## MgBe2P2 in P-3m1
DFT-PBEsol results
direction-averaged CLTE (PBEsol, full QHA, T = 300 K): 11.5 ×10⁻⁶ K⁻¹
fraction of the positive thermal expansion canceled by negative-Grüneisen modes at 300 K (PBEsol): 0.0 %
magnitude of the PBEsol mean coefficient of linear thermal expansion αL at 300 K: 11.1 ×10⁻⁶ K⁻¹

## GaLuTe2 in Fd-3m
DFT-PBEsol results
direction-averaged CLTE (PBEsol, full QHA, T = 300 K): 19.2 ×10⁻⁶ K⁻¹
fraction of the positive thermal expansion canceled by negative-Grüneisen modes at 300 K (PBEsol): 1 %

## LiZr2S4 in Fd-3m
DFT-PBEsol results
direction-averaged CLTE (PBEsol, full QHA, T = 300 K): 8.4 ×10⁻⁶ K⁻¹
fraction of the positive thermal expansion canceled by negative-Grüneisen modes at 300 K (PBEsol): 19 %

## LuNi2Pb in Fm-3m
DFT-PBEsol results
direction-averaged CLTE (PBEsol, full QHA, T = 300 K): 20.6 ×10⁻⁶ K⁻¹
fraction of the positive thermal expansion canceled by negative-Grüneisen modes at 300 K (PBEsol): 0.0 %

## GePdY in Imm2
DFT-PBEsol results
direction-averaged CLTE (PBEsol, full QHA, T = 300 K): 12.5 ×10⁻⁶ K⁻¹
fraction of the positive thermal expansion canceled by negative-Grüneisen modes at 300 K (PBEsol): 0.0 %

## CNZr2 in R-3m
PBEsol, fully quasi-harmonic results
direction-averaged CLTE (PBEsol, full QHA, T = 300 K): 6.2 ×10⁻⁶ K⁻¹

## AcPdSn in Imm2
DFT-PBEsol results
direction-averaged CLTE (PBEsol, full QHA, T = 300 K): 16.7 ×10⁻⁶ K⁻¹
fraction of the positive thermal expansion canceled by negative-Grüneisen modes at 300 K (PBEsol): 0.0 %

## LiMoN2 in R3m
DFT-PBEsol results
direction-averaged CLTE (PBEsol, full QHA, T = 300 K): 14.7 ×10⁻⁶ K⁻¹
fraction of the positive thermal expansion canceled by negative-Grüneisen modes at 300 K (PBEsol): 0.0 %

## InPd2Tb2 in P4/mbm
DFT-PBEsol results
direction-averaged CLTE (PBEsol, full QHA, T = 300 K): 14.0 ×10⁻⁶ K⁻¹
fraction of the positive contribution to thermal expansion canceled by modes with negative Grüneisen parameters at 300 K (PBEsol): 0.0 %

## BaNbO6Ta in P-3
DFT-PBEsol results
direction-averaged CLTE (PBEsol, full QHA, T = 300 K): 5.9 ×10⁻⁶ K⁻¹
fraction of the positive thermal expansion canceled by negative-Grüneisen modes at 300 K (PBEsol): 23 %

## EuHfN4Zr2 in R3m
DFT-PBEsol results
direction-averaged CLTE (PBEsol, full QHA, T = 300 K): 7.4 ×10⁻⁶ K⁻¹
fraction of the positive thermal expansion canceled by negative-Grüneisen modes at 300 K (PBEsol): 0.0 %

## Li2NiPb in F-43m
DFT-PBEsol results
direction-averaged CLTE (PBEsol, full QHA, T = 300 K): 24.1 ×10⁻⁶ K⁻¹
fraction of the positive thermal expansion canceled by negative-Grüneisen modes at 300 K (PBEsol): 0.0 %
mismatch of mean αL(300 K) with 21 × 10⁻⁶ K⁻¹ (DFT-PBEsol): 0.5 ×10⁻⁶ K⁻¹

## Ra2Au3Ge5 in Ibam
DFT-PBEsol results
direction-averaged CLTE (PBEsol, full QHA, T = 300 K): 20.4 ×10⁻⁶ K⁻¹
fraction of the positive thermal expansion canceled by negative-Grüneisen modes at 300 K (PBEsol): 0.0 %
mismatch of mean αL(300 K) with 21 × 10⁻⁶ K⁻¹ (DFT-PBEsol): 3.1 ×10⁻⁶ K⁻¹

## BaSr in Pm-3m
DFT-PBEsol results
direction-averaged CLTE (PBEsol, full QHA, T = 300 K): 25.0 ×10⁻⁶ K⁻¹
fraction of the positive thermal expansion canceled by negative-Grüneisen modes at 300 K (PBEsol): 0.0 %

## Ni3P10Si7 in C2
DFT-PBEsol results
direction-averaged CLTE (PBEsol, full QHA, T = 300 K): 3.4 ×10⁻⁶ K⁻¹
fraction of the positive thermal expansion canceled by negative-Grüneisen modes at 300 K (PBEsol): 39 %

## MoPZr in P-62m
DFT-PBEsol results
direction-averaged CLTE (PBEsol, full QHA, T = 300 K): 6.7 ×10⁻⁶ K⁻¹
fraction of the positive thermal expansion canceled by negative-Grüneisen modes at 300 K (PBEsol): 0.0 %